| Formula | Space group | Theory | Result |
|---|---|---|---|
| Cu2CoO4 | Fd-3m | r2SCAN+U | thermal-conductivity-weighted median phonon mean free path Λ50 at 300 K (Boltzmann transport, r2SCAN with Hubbard U) 201.7 nm; relative weight of four-phonon processes in the scattering of heat-conducting phonons at 300 K (r2SCAN+U Boltzmann transport) 3.8 %; fraction of bulk lattice thermal conductivity retained at a grain size of 50 nm (300 K, r2SCAN+U) 29.1 % |
| hexagonal Bi2Ge3O9 | P6_3/m | HSE06+D3 | formation enthalpy -1.57 eV per atom |